K2TeI4Cl2 (C2/m)
functional: r2SCAN+rVV10
minimum tellurium–chlorine bond distance d_min: 2.56 Å
minimum tellurium–iodine bond distance d_min: 2.94 Å
minimum potassium–chlorine bond distance d_min: 3.17 Å

GaZr4Se8 (R-3m)
functional: r2SCAN+rVV10
minimum zirconium–selenium bond distance d_min: 2.69 Å
minimum gallium–selenium bond distance d_min: 2.82 Å

YAuO2 (R-3m)
functional: DFT-r2SCAN
minimum gold–oxygen bond distance d_min: 2.02 Å
minimum yttrium–oxygen bond distance d_min: 2.28 Å

SrIr2Al2 (I4/mmm)
functional: DFT-r2SCAN
minimum iridium–aluminum bond distance d_min: 2.54 Å
minimum strontium–iridium bond distance d_min: 3.23 Å

ScMg16Al12 (I-43m)
functional: DFT-r2SCAN
shortest Al–Al distance: 2.65 Å
minimum magnesium–aluminum bond distance d_min: 2.86 Å
shortest Mg–Mg distance: 3.02 Å
minimum scandium–aluminum bond distance d_min: 3.17 Å

Au3Al (Pmmn)
functional: DFT-r2SCAN
minimum gold–aluminum bond distance d_min: 2.78 Å

AcPd4Cd (F-43m)
functional: DFT-r2SCAN
shortest Pd–Pd distance: 2.72 Å
minimum palladium–cadmium bond distance d_min: 3.21 Å
minimum actinium–palladium bond distance d_min: 3.22 Å

C30H28Co2N6O10 (P-1)
functional: r2SCAN+rVV10
minimum cobalt–oxygen bond distance d_min: 2.01 Å

C6H8F5NS (P-1)
functional: r2SCAN+rVV10
minimum hydrogen–nitrogen bond distance d_min: 1.04 Å
minimum carbon–hydrogen bond distance d_min: 1.08 Å
shortest C–C distance: 1.37 Å
minimum sulfur–fluorine bond distance d_min: 1.58 Å
minimum hydrogen–fluorine bond distance d_min: 1.61 Å

Cs2Pb2BrCl5 (Amm2)
functional: r2SCAN+rVV10
minimum lead–chlorine bond distance d_min: 2.83 Å
minimum lead–bromine bond distance d_min: 2.98 Å
minimum cesium–chlorine bond distance d_min: 3.46 Å

Li2CuHfO4 (I-4m2)
functional: DFT-r2SCAN
minimum copper–oxygen bond distance d_min: 2.06 Å
minimum hafnium–oxygen bond distance d_min: 2.06 Å
minimum lithium–oxygen bond distance d_min: 2.06 Å

SrZnPuO5 (C2/c)
functional: DFT-r2SCAN
minimum zinc–oxygen bond distance d_min: 1.93 Å
minimum plutonium–oxygen bond distance d_min: 1.97 Å
minimum strontium–oxygen bond distance d_min: 2.45 Å

ZrPd2Pt (P4/mmm)
functional: DFT-r2SCAN
shortest Pd–Pd distance: 2.82 Å
minimum zirconium–platinum bond distance d_min: 2.82 Å

kappa-phase Hf9W4Ni
functional: DFT-r2SCAN
minimum hafnium–nickel bond distance d_min: 2.57 Å
shortest W–W distance: 2.69 Å
minimum hafnium–tungsten bond distance d_min: 2.90 Å

Bi2CuAlS5 (Cmc21)
functional: DFT-r2SCAN
minimum copper–sulfur bond distance d_min: 2.19 Å
minimum aluminum–sulfur bond distance d_min: 2.40 Å
minimum bismuth–sulfur bond distance d_min: 2.57 Å

Pb3O2Br2 (Pnma)
functional: r2SCAN+rVV10
minimum lead–oxygen bond distance d_min: 2.24 Å
minimum lead–bromine bond distance d_min: 3.05 Å